First-principles data

AM05 run on Al5Ru3 (Amm2, orthorhombic) finished: calculated band gap = 0.0 eV
DFT-HSE06 run on InO8Sc3Sr2 (Cm, monoclinic) finished: calculated band gap = 4.7 eV